Simulation summary

[LAK on r2SCAN geometries] amorphous phase of InGaZnO4 (270 K/ps quench), In atom (bonded to 5 O at 2.04 to 2.41 Å), defect-free, melt-quenched sample 6 (remark: such values missed their lab check, which had only other elements; a learned potential made the glass): indium-115 quadrupolar coupling C_Q = 235 MHz
[HSE06 on r2SCAN geometries] amorphous 3:2:1 indium-gallium-zinc oxide, In atom (bonded to 5 O; 3.58 Å from the defect) at an O vacancy holding two H (charge 0; as two H on metals; the missing O was bonded to 2 In, 1 Ga and 1 Zn; nearest metals Zn at 1.9 Å, Ga at 2.1 Å, In at 2.5 Å, In at 3.1 Å and In at 3.6 Å) (remark: such values missed their lab check, which had only other elements; a learned potential made the glass): indium-115 quadrupolar coupling C_Q = 200 MHz
[HSE06 on r2SCAN geometries] amorphous In-Ga-Zn oxide (In:Ga:Zn = 4:1:1), In atom (bonded to 5 O at 2.08 to 2.28 Å), defect-free, quenched sample 2 (remark: such values missed their lab check, which had only other elements; a learned potential made the glass; the sign means little, as η is near 1): indium-115 quadrupolar coupling C_Q = -169 MHz
[HSE06 on r2SCAN geometries] indium zinc oxide (amorphous, 1 In per 3 Zn), In atom (bonded to 5 O at 2.09 to 2.23 Å), defect-free, melt-quenched sample 2 (remark: such values missed their lab check, which had only other elements; a learned potential made the glass): indium-115 quadrupolar coupling C_Q = 276 MHz
[LAK on r2SCAN geometries] amorphous 5:1:6 indium-gallium-zinc oxide, In atom (bonded to 5 O; to 6 O without the defect; 2.46 Å from the defect) at an O vacancy (charge +2; the missing O was bonded to 3 In and 1 Zn; nearest metals In at 2.4 Å, In at 2.5 Å, Zn at 2.7 Å, In at 2.9 Å and Zn at 3.1 Å) (remark: such values missed their lab check, which had only other elements; a learned potential made the glass): indium-115 quadrupolar coupling C_Q = -317 MHz
[LAK on r2SCAN geometries] amorphous 3:1:1 indium-gallium-zinc oxide, In atom (bonded to 6 O; 3.92 Å from the defect) at an O vacancy holding one H (charge -1; as H on metal; the missing O was bonded to 2 In and 2 Zn; nearest metals Ga at 1.6 Å, In at 1.6 Å, Zn at 2.1 Å, Ga at 3.2 Å and Zn at 3.4 Å) (remark: such values missed their lab check, which had only other elements; a learned potential made the glass; it may ionize in a larger cell; metals trap two of the electrons, and in HSE06 such forms are almost never as stable as charge +1): indium-115 quadrupolar coupling C_Q = 158 MHz
[DFT-r2SCAN] a-In2O3, In atom (bonded to 5 O; 3.98 Å from the defect) at interstitial H (charge +1; as a hydroxyl; nearest metals In at 2.6 Å, In at 2.8 Å, In at 2.9 Å, In at 3.2 Å and In at 3.3 Å) (remark: such values missed their lab check, which had only other elements; a learned potential made the glass): indium-115 quadrupolar coupling C_Q = 264 MHz, asymmetry η_Q of the quadrupole coupling tensor = 0.42
[LAK on r2SCAN geometries] amorphous 3:1:2 indium-gallium-zinc oxide, In atom (bonded to 5 O at 2.04 to 2.64 Å), defect-free, melt-quenched sample 5 (remark: such values missed their lab check, which had only other elements; a learned potential made the glass; the sign means little, as η is near 1): indium-115 quadrupolar coupling C_Q = -298 MHz
[HSE06 on r2SCAN geometries] amorphous 1:3:6 indium-gallium-zinc oxide, In atom (bonded to 6 O; 3.57 Å from the defect) at interstitial H (charge -1; as H on metal; nearest metals Ga at 1.6 Å, Zn at 2.0 Å, Zn at 2.1 Å, Zn at 3.2 Å and Zn at 3.3 Å) (remark: such values missed their lab check, which had only other elements; a learned potential made the glass; usually not the lowest form at this charge): indium-115 quadrupolar coupling C_Q = 342 MHz
[LAK on r2SCAN geometries] amorphous In-Ga oxide (In:Ga = 3:1), In atom (neighbours O at 2.12, 2.13, 2.22, 2.27 and 2.44 Å; H at 1.88 Å; nearest metal In at 3.14 Å; 1.88 Å from the defect) at an O vacancy holding one H (charge +1; as H on metal; the missing O was bonded to 4 In; nearest metals In at 2.0 Å, In at 2.4 Å, In at 2.5 Å, In at 2.6 Å and In at 3.2 Å) (remark: such values missed their lab check, which had only other elements; a learned potential made the glass): indium-115 quadrupolar coupling C_Q = -249 MHz, asymmetry η_Q of the quadrupole coupling tensor = 0.11
[HSE06 on r2SCAN geometries] amorphous In-Ga-Zn oxide (In:Ga:Zn = 2:2:1), In atom (bonded to 5 O; to 6 O without the defect; 3.06 Å from the defect) at interstitial H (charge +1; as a hydroxyl; nearest metals Ga at 2.4 Å, Ga at 2.4 Å, In at 2.9 Å, In at 3.1 Å and Ga at 3.1 Å) (remark: such values missed their lab check, which had only other elements; a learned potential made the glass): indium-115 quadrupolar coupling C_Q = 173 MHz
[HSE06 on r2SCAN geometries] indium gallium oxide (amorphous, 2 In per 1 Ga), In atom (bonded to 6 O; 2.67 Å from the defect) at interstitial H (charge -1; as a hydroxyl; nearest metals Ga at 2.4 Å, In at 2.4 Å, Ga at 2.4 Å, In at 2.7 Å and Ga at 2.7 Å) (remark: such values missed their lab check, which had only other elements; a learned potential made the glass; the structure isn't a minimum in HSE06; metals trap two of the electrons, and in HSE06 such forms are almost never as stable as charge +1): indium-115 quadrupolar coupling C_Q = -266 MHz
[LAK on r2SCAN geometries] amorphous 2:1:1 indium-gallium-zinc oxide, In atom (bonded to 5 O; 3.99 Å from the defect) at an O vacancy holding one H (charge -1; as H on metal; the missing O was bonded to 3 In and 1 Zn; nearest metals In at 2.0 Å, In at 2.1 Å, Zn at 2.3 Å, In at 2.5 Å and Zn at 3.3 Å) (remark: such values missed their lab check, which had only other elements; a learned potential made the glass; it may ionize in a larger cell; metals trap two of the electrons, and in HSE06 such forms are almost never as stable as charge +1; includes a lasting rearrangement of the glass): indium-115 quadrupolar coupling C_Q = 199 MHz
[LAK on r2SCAN geometries] amorphous In-Zn oxide (In:Zn = 1:1), In atom (bonded to 6 O; 2.81 Å from the defect) at interstitial H (charge +1; as a hydroxyl; nearest metals Zn at 2.4 Å, Zn at 2.6 Å, In at 2.6 Å, In at 2.8 Å and In at 3.0 Å) (remark: such values missed their lab check, which had only other elements; a learned potential made the glass): indium-115 quadrupolar coupling C_Q = -150 MHz
[LAK on r2SCAN geometries] amorphous 4:2:3 indium-gallium-zinc oxide, In atom (bonded to 6 O at 2.05 to 2.33 Å), defect-free, melt-quenched sample 2 (remark: such values missed their lab check, which had only other elements; a learned potential made the glass): indium-115 quadrupolar coupling C_Q = -230 MHz
[HSE06 on r2SCAN geometries] amorphous 1:1:2 indium-gallium-zinc oxide, In atom (bonded to 6 O; 3.34 Å from the defect) at interstitial H (charge -1; as H on metal; nearest metals Ga at 1.6 Å, Zn at 1.9 Å, Zn at 2.3 Å, In at 3.0 Å and Zn at 3.2 Å) (remark: such values missed their lab check, which had only other elements; a learned potential made the glass; usually not the lowest form at this charge; includes a lasting rearrangement of the glass): indium-115 quadrupolar coupling C_Q = -264 MHz
[DFT-r2SCAN] amorphous In-Ga-Zn oxide (In:Ga:Zn = 2:1:2), In atom (bonded to 5 O; 3.67 Å from the defect) at an O vacancy (charge +2; the missing O was bonded to 1 In, 1 Ga and 1 Zn; nearest metals Zn at 2.3 Å, Ga at 2.7 Å, In at 3.0 Å, In at 3.1 Å and Ga at 3.4 Å) (remark: such values missed their lab check, which had only other elements; a learned potential made the glass): indium-115 quadrupolar coupling C_Q = 277 MHz, asymmetry η_Q of the quadrupole coupling tensor = 0.38
[HSE06 on r2SCAN geometries] amorphous 10:1:1 indium-gallium-zinc oxide, In atom (bonded to 6 O; 3.41 Å from the defect) at an O vacancy holding one H (charge +1; as H on metal; the missing O was bonded to 3 In; nearest metals In at 2.0 Å, In at 2.3 Å, In at 2.4 Å, In at 3.1 Å and In at 3.6 Å) (remark: such values missed their lab check, which had only other elements; a learned potential made the glass): indium-115 quadrupolar coupling C_Q = -232 MHz
[DFT-r2SCAN] amorphous 2:3:1 indium-gallium-zinc oxide, In atom (bonded to 6 O; 3.90 Å from the defect) at interstitial H (charge -1; as H on metal; nearest metals In at 1.8 Å, In at 2.1 Å, Ga at 2.9 Å, In at 3.0 Å and Ga at 3.4 Å) (remark: such values missed their lab check, which had only other elements; a learned potential made the glass; usually not the lowest form at this charge; the sign means little, as η is near 1): indium-115 quadrupolar coupling C_Q = -231 MHz, asymmetry η_Q of the quadrupole coupling tensor = 0.98
[HSE06 on r2SCAN geometries] amorphous In-Ga-Zn oxide (In:Ga:Zn = 5:1:3), In atom (neighbours O at 2.09, 2.18, 2.27, 2.28 and 2.40 Å; H at 1.78 Å; nearest metal Zn at 2.92 Å; 1.78 Å from the defect) at interstitial H (charge -1; as H on metal; nearest metals In at 1.8 Å, Zn at 1.9 Å, In at 2.7 Å, Zn at 2.8 Å and Zn at 3.6 Å) (remark: such values missed their lab check, which had only other elements; a learned potential made the glass; usually not the lowest form at this charge): indium-115 quadrupolar coupling C_Q = -379 MHz, asymmetry η_Q of the quadrupole coupling tensor = 0.58
[LAK on r2SCAN geometries] indium gallium oxide (amorphous, 1 In per 2 Ga), In atom (bonded to 5 O; 2.94 Å from the defect) at interstitial H (charge +1; as a hydroxyl; nearest metals Ga at 2.5 Å, Ga at 2.6 Å, In at 2.7 Å, Ga at 2.7 Å and In at 2.9 Å) (remark: such values missed their lab check, which had only other elements; a learned potential made the glass; includes a lasting rearrangement of the glass): indium-115 quadrupolar coupling C_Q = -150 MHz
[r2SCAN with semicore states] amorphous In-Zn oxide (In:Zn = 1:2), In atom (bonded to 6 O at 2.11 to 2.25 Å), defect-free, quenched sample 1 (remark: such values missed their lab check, which had only other elements; a learned potential made the glass): indium-115 quadrupolar coupling C_Q = -182 MHz
[HSE06 on r2SCAN geometries] amorphous 1:3:2 indium-gallium-zinc oxide, In atom (bonded to 5 O at 2.07 to 2.19 Å), defect-free, melt-quenched sample 1 (remark: such values missed their lab check, which had only other elements; a learned potential made the glass; the sign means little, as η is near 1): indium-115 quadrupolar coupling C_Q = 230 MHz
[DFT-r2SCAN] amorphous In-Ga oxide (In:Ga = 1:5), In atom (bonded to 6 O at 2.07 to 2.28 Å), defect-free, quenched sample 1 (remark: such values missed their lab check, which had only other elements; a learned potential made the glass): indium-115 quadrupolar coupling C_Q = -213 MHz, asymmetry η_Q of the quadrupole coupling tensor = 0.80
[HSE06 on r2SCAN geometries] amorphous 1:2:1 indium-gallium-zinc oxide, In atom (bonded to 6 O at 2.06 to 2.61 Å), defect-free, melt-quenched sample 4 (remark: such values missed their lab check, which had only other elements; a learned potential made the glass): indium-115 quadrupolar coupling C_Q = -219 MHz
[LAK on r2SCAN geometries] indium zinc oxide (amorphous, 5 In per 1 Zn), In atom (bonded to 5 O; 2.50 Å from the defect) at interstitial H (charge +1; as a hydroxyl; nearest metals In at 2.5 Å, In at 2.6 Å, In at 2.7 Å, In at 2.9 Å and In at 3.0 Å) (remark: such values missed their lab check, which had only other elements; a learned potential made the glass): indium-115 quadrupolar coupling C_Q = 319 MHz